Computed values

formula, system, functional, remark, result
"methylated amorphous SiO2 (a model of SiOCH), with 2.8 Si-CH3 and 1.4 OH per nm²", "reaction O-H* + Co(iPr-amd)2 → O-Co(iPr-amd)* + HiPr-amd (Co(iPr-amd)2 = bis(N,N'-diisopropylacetamidinato)cobalt), 1.45 nm² cell", ωB97M-V//r2SCAN+rVV10, not checked against measurements; one patch of a glass that a learned potential made; the slab may have a lower form, "reaction energy to the adsorbed products, relative to the separated reactants -1.84 eV; reaction energy from the separated reactants to the separated products -0.47 eV; ΔE_des (gaseous product) 1.36 eV"
"hydroxylated (-111) surface of monoclinic HfO2 with terminal and bridging OH coverages of 2.3 and 2.3 nm⁻², respectively", "reaction O-H* + Hf(NEtMe)4 → O-Hf(NEtMe)3* + HNEtMe (Hf(NEtMe)4 = tetrakis(ethylmethylamido)hafnium), 1.31 nm² surface unit cell, gas-phase pressure of 10 Pa", transition-state theory on rev-vdW-DF2//r2SCAN+rVV10, this method missed its lab check on sticking probabilities, "Arrhenius activation energy of the reaction from the adsorbed state at 250 °C 0.11 eV; log10 of the rate constant from the adsorbed state in s⁻¹ at 250 °C 11.1; log10 kr (reverse reaction, kr in s⁻¹) at 250 °C 4.9; log10 of the reactive sticking coefficient at 250 °C 0.0"
TiN(100) (clean surface), "reaction C5H7N2* + H2 → IMe + H* at a full inhibitor layer of 1,3-dimethylimidazol-2-ylidene (bound by IMe → C5H7N2* + ½ H2; 3.4 per nm²), 1.78 nm² surface unit cell, gas-phase pressure of 10 Pa", transition-state theory on rev-vdW-DF2//r2SCAN+rVV10, r2SCAN+rVV10 missed its lab check on layers' densities and losses, kB T² d ln k_des/dT for the gaseous product at 250 °C 1.43 eV; log10[k_des(product) (s⁻¹)] at 250 °C 5.4
Ru(0001) precovered with one monolayer of H in threefold fcc hollows, "reaction HfCp(NMe2)3 → Hf(C5H5)(NMe2)2* + NMe2* (HfCp(NMe2)3 = (cyclopentadienyl)tris(dimethylamido)hafnium), 1.01 nm² supercell", r2SCAN+rVV10, "this method missed its lab check on barriers; a lower, reacted state exists; an approximate top, which may be no true saddle; crowded by its periodic images", reaction barrier from the adsorbed state 1.49 eV
bare W(110), "MoF6 adsorbed on a full inhibitor layer of aniline (bound by aniline → C6H6N* + ½ H2; 2.7 per nm²), 1.48 nm² cell", transition-state theory on optB88-vdW//r2SCAN+rVV10, not checked against measurements; with estimated vibrations, kB T² d ln k_des/dT for molecular desorption at 400 °C 2.03 eV; log10(k_des/s⁻¹) for molecular desorption at 250 °C -3.0; log10(k_des/s⁻¹) for molecular desorption at 400 °C 1.4; log10(k_des/s⁻¹) for molecular desorption at 550 °C 4.1